Calculated properties

| formula | space group | case | functional | remark | result |
|---|---|---|---|---|---|
| monoclinic HfO2 | P21/c | Mg on Hf's site next to N on O's site, charge 0, spin 1/2, on the O site with 3 Hf at a mean 2.08 Å, about C1 symmetry, nucleus: O with 3 Hf at 2.14 to 2.18 Å and 1 Mg at 2.29 Å, 2.67 Å from the atom with the most spin | HSE06 hybrid DFT | the sign means little, as η is near 1 | quadrupolar coupling constant χ of oxygen-17 -0.95 MHz; EFG asymmetry (V$_{xx}$ − V$_{yy}$)/V$_{zz}$ 0.98 |
| ordered Hf$_{0.5}$Zr$_{0.5}$O$_2$ | Pc | nearest-neighbor $\mathrm{Al_{Zr}}$–$\mathrm{Al_{Zr}}$ pair, polar orthorhombic phase, Hf and Zr in alternate (001) planes, charge -1, spin 1/2, about C1 symmetry, nucleus: O with 1 Al at 1.87 Å and 1 Hf at 2.21 Å, with the most spin | r2SCAN on HSE06 geometries | this charge is never the stable one | quadrupolar coupling constant χ of oxygen-17 -11.3 MHz; N↑ − N↓ in the atom's Voronoi cell 0.701 electrons |
| α-Al$_2$O$_3$ | R$\bar{3}$c | nearest-neighbor $\mathrm{C_{O}}$–$\mathrm{F_{O}}$ pair, charge +1, spin 1, about C1 symmetry, nucleus: O with 4 Al at 1.86 to 1.98 Å, 2.72 Å from the atom with the most spin | r2SCAN on HSE06 geometries | the ground state is unsure | quadrupolar coupling constant χ of oxygen-17 2.10 MHz; N↑ − N↓ in the atom's Voronoi cell 0.042 electrons |
| zircon-type HfSiO$_4$ | - | nearest-neighbor $\mathrm{N_{O}}$–$\mathrm{P_{Si}}$ pair, charge +1, spin 1/2, about Cs symmetry, nucleus: O with 1 Si at 1.63 Å and 2 Hf at 2.11 to 2.31 Å, 2.8 Å from the atom with the most spin, mean of 2 alike | r2SCAN on HSE06 geometries | the sign means little, as η is near 1 | quadrupolar coupling constant χ of oxygen-17 -2.59 MHz |
| monoclinic ZrO$_2$ | - | nearest-neighbor $\mathrm{Ca_{Zr}}$–$\mathrm{V_{O}}$ pair, charge +1, spin 1/2, on the O site with 3 Zr at a mean 2.09 Å, about C1 symmetry, nucleus: O with 2 Zr at 1.98 to 2.08 Å and 1 Ca at 2.27 Å, 2.83 Å from the atom with the most spin | r2SCAN on HSE06 geometries | this charge is never the stable one | quadrupolar coupling constant χ of oxygen-17 1.53 MHz; N↑ − N↓ in the atom's Voronoi cell 0.048 electrons |
| anatase TiO2 | I41/amd | Cr on Ti's site, charge +1, spin 1/2, about Cs symmetry, nucleus: O with 3 Ti at 1.92 to 2.00 Å, 4.1 Å from the atom with the most spin, mean of 2 alike | r2SCAN on HSE06 geometries | - | quadrupolar coupling constant χ of oxygen-17 -0.98 MHz; N↑ − N↓ in the atom's Voronoi cell -0.003 electrons |